First-principles data

With r2SCAN on HSE06 geometries, we obtain for the Nb_Hf–V_O center in monoclinic hafnium(IV) oxide (charge +2, spin 1/2, on the O site with 3 Hf at a mean 2.08 Å, about C1 symmetry, nucleus: Hf with 7 O at 2.04 to 2.30 Å, 3.48 Å from the atom with the most spin) (remark: hardly checked against measurements for such a metal; the isotropic part lacks core polarization) an A_iso(¹⁷⁷Hf) of 19.9 MHz and an axial part (A∥ − A_iso)/2 of the ¹⁷⁷Hf hyperfine tensor of 0.83 MHz.